Calculated properties

compound, space group, system, method, remark, result
La2Ag3Cu2, C2/m, -, hybrid DFT (HSE06), -, density of states within about 0.4 eV of the Fermi energy 0.500 states/eV per atom
Sr5MgZn2, Fmmm, -, hybrid DFT (HSE06), -, density of states within about 0.4 eV of the Fermi energy 0.918 states/eV per atom
Co3CdN, Pm-3m, "O substitutional on N (O_{N}), doped with 12.5% oxygen", DFT (LDA), -, density of states within about 0.4 eV of the Fermi energy 1.185 states/eV per atom; spin polarization around the Fermi energy -37.71 %; M_tot per cell 21.77 Bohr magnetons; maximum local spin moment 1.000 Bohr magnetons
fluorite-type AuIn2, -, "Sb substitutional on In (Sb_{In}), on 1 of 16 sublattice sites", r2SCAN+rVV10, -, density of states within about 0.4 eV of the Fermi energy 0.315 states/eV per atom
Ta4CoNiAl6, P2/m, -, DFT-PBEsol, -, "density of states within about 0.4 eV of the Fermi energy 0.691 states/eV per atom; energy of mixing ΔE_mix (reference states: Ta2NiAl3 and Ta2CoAl3, both in space group R-3m) 1.593 meV/atom"
Co3Si, P6_3/mmc, "As substitutional on Co (As_{Co}), on 1 of 18 sublattice sites", DFT-PBEsol, -, density of states within about 0.4 eV of the Fermi energy 1.238 states/eV per atom
HfTiGe, P31m, "neutral Ti vacancy, 27-atom cell", rev-vdW-DF2, -, density of states within about 0.4 eV of the Fermi energy 0.811 states/eV per atom
Mo2Rh3Co3, P-6m2, -, DFT (r2SCAN), -, density of states within about 0.4 eV of the Fermi energy 0.678 states/eV per atom; spin polarization around the Fermi energy -2.05 %; maximum local spin moment 1.453 Bohr magnetons
RuIr6Ga, P4/mmm, "Hg substitutional on Ga (Hg_{Ga}), on 1 of 4 sublattice sites", HSE12s, -, density of states within about 0.4 eV of the Fermi energy 0.491 states/eV per atom
Ta4Nb2VC7, R3m, -, MS0, -, density of states within about 0.4 eV of the Fermi energy 0.358 states/eV per atom
La8SnBi3Te4, R-3m, -, DFT (LDA), -, density of states within about 0.4 eV of the Fermi energy 0.475 states/eV per atom
NiAu2In, P4/mmm, -, DFT-PBEsol, -, density of states within about 0.4 eV of the Fermi energy 0.467 states/eV per atom
tetragonal Pt2Si, -, "Zn substitutional on Pt (Zn_{Pt}), on 1 of 16 sublattice sites", hybrid DFT (HSE06), -, density of states within about 0.4 eV of the Fermi energy 0.239 states/eV per atom
Ca2Ag3Ga4Al, P-4m2, "neutral missing Ca atom (v_{Ca}), 30-site supercell", DFT (r2SCAN), -, density of states within about 0.4 eV of the Fermi energy 0.435 states/eV per atom
HfZrCN, P3m1, "S substitutional on N (S_{N}) (site 1 of 3), on 1 of 9 sublattice sites", DFT (r2SCAN), -, density of states within about 0.4 eV of the Fermi energy 0.227 states/eV per atom
Hf5TaC2, P3m1, -, DFT (LDA), -, density of states within about 0.4 eV of the Fermi energy 0.801 states/eV per atom
In2Ga6N7Sb, Pm, "neutral Ga-on-In antisite (Ga_{In}) (2-fold site), 32-site supercell", DFT (r2SCAN), -, density of states within about 0.4 eV of the Fermi energy 0.102 states/eV per atom
Fe2CoPt, I-4m2, "neutral Co-on-Pt antisite (Co_{Pt}), 36-site supercell", DFT-PBEsol, -, density of states within about 0.4 eV of the Fermi energy 1.089 states/eV per atom; spin polarization around the Fermi energy -36.15 %; M_tot per cell 66.75 Bohr magnetons; maximum local spin moment 2.745 Bohr magnetons
VTa4NbC6, P-3m1, -, DFT-PBEsol, -, density of states within about 0.4 eV of the Fermi energy 0.361 states/eV per atom
Ti5Cu2Ni, I4/mmm, -, DFT (r2SCAN), "doubtful: the average over energy may be far from the value at the Fermi level itself, and can even change the other way", density of states within about 0.4 eV of the Fermi energy 1.481 states/eV per atom
TiWCr2N2, P4mm, "S substituting for N (next to 1 Cr, 1 Ti and 4 W), 1 in 8", hybrid DFT (HSE06), -, density of states within about 0.4 eV of the Fermi energy 0.315 states/eV per atom
Sr2AuAg3Al4, P-4m2, "neutral Ag-on-Al antisite (Ag_{Al}) (site 2 of 3), 30-site supercell", DFT (r2SCAN), -, density of states within about 0.4 eV of the Fermi energy 0.462 states/eV per atom
W2RuAl5, P4/mmm, "Zn substitutional on Al (Zn_{Al}) (next to 8 Al and 4 W), on 1 of 20 sublattice sites", DFT (r2SCAN), -, density of states within about 0.4 eV of the Fermi energy 0.528 states/eV per atom
Mg4Al7Ge, C2, far pair, hybrid DFT (HSE06), -, density of states within about 0.4 eV of the Fermi energy 0.372 states/eV per atom
DyCoIn5, P4/mmm, "Cd substituting for In (12-fold site), 1 in 20", DFT (r2SCAN), -, density of states within about 0.4 eV of the Fermi energy 0.710 states/eV per atom; spin polarization around the Fermi energy -43.21 %; maximum local spin moment 4.696 Bohr magnetons
B6C, R-3m, "Ge substitutional on B (Ge_{B}) (next to 1 C), on 1 of 48 sublattice sites", DFT-PBEsol, -, density of states within about 0.4 eV of the Fermi energy 0.091 states/eV per atom
quadruple perovskite CaCu3Mn4O12, -, -, DFT-PBEsol, -, density of states within about 0.4 eV of the Fermi energy 0.190 states/eV per atom; spin polarization around the Fermi energy -3.15 %; maximum local spin moment 2.279 Bohr magnetons
Co4RhNiAl6, Imm2, -, v2-sregTM, "doubtful: the average over energy may be far from the value at the Fermi level itself, and can even change the other way", density of states within about 0.4 eV of the Fermi energy 0.390 states/eV per atom
Au3Bi5Sb, P31m, "neutral B interstitial (B_{i}), 27-site supercell", DFT (r2SCAN), -, density of states within about 0.4 eV of the Fermi energy 0.448 states/eV per atom
YRe4Si2, P4_2/mnm, -, DFT (r2SCAN), -, density of states within about 0.4 eV of the Fermi energy 0.449 states/eV per atom
Sc5Ag4Al, P4/mmm, "neutral Sc-on-Ag antisite (14-fold site), 40-atom cell", r2SCAN+D3(BJ), -, density of states within about 0.4 eV of the Fermi energy 0.882 states/eV per atom
Ba8RhAu4, R-3m, "Pt substitutional on Au (Pt_{Au}) (site 1 of 2), on 1 of 8 sublattice sites", r2SCAN+SOC, -, density of states within about 0.4 eV of the Fermi energy 0.708 states/eV per atom